Simulation summary

Mo(110) (clean surface), C atom (bonded to H, 2 C and Co, and to Mo of the surface; one of 2 alike) of intact adsorbed CoCp2, at a coverage of 0.89/nm² by r2SCAN+rVV10 (remark: partly dissociated, with a bond stretched by over 18%) → bond length C-H 1.08 Å, shortest bond length C-C 1.45 Å, longest bond length C-C 1.48 Å, bond length C-Co 2.07 Å, bond length C-Mo (to the surface) 2.67 Å, height above the adsorbate-free surface's top heavy atom 2.7 Å
hydroxylated β-Ga₂O₃(010) (5.8 terminal OH/nm², 5.8 bridging OH/nm²), C atom (in C4H10AlO; bonded to H, O and 2 C) of the adsorbed product of the step O-H* + AlMe2(OiPr) → O-AlMe(OiPr)* + CH4, at a coverage of 0.73/nm² by r2SCAN+rVV10 (remark: the product may have lower forms) → bond length C-H 1.09 Å, bond length C-O 1.46 Å, bond length C-C 1.52 Å, height above the adsorbate-free surface's top heavy atom 1.0 Å
α-quartz SiO2(0001) with 9.7 geminal silanols per nm², C atom (in a molecule with no bond to the surface; bonded to H, O and 2 C) of intact adsorbed iPrOH, coverage 0.70 per nm² by r2SCAN+rVV10 → bond length C-H 1.10 Å, bond length C-O 1.45 Å, bond length C-C 1.51 Å, height above the adsorbate-free surface's top heavy atom 2.2 Å
pristine AlN (101̄0) facet, C atom (bonded to H and 2 C) of intact adsorbed hexafluoroacetylacetone (enol), at a coverage of 1.08/nm² by r2SCAN+rVV10 (remark: at best metastable, as a reacted form is lower) → bond length C-H 1.08 Å, shortest bond length C-C 1.34 Å, longest bond length C-C 1.51 Å, height above the adsorbate-free surface's top heavy atom 2.5 Å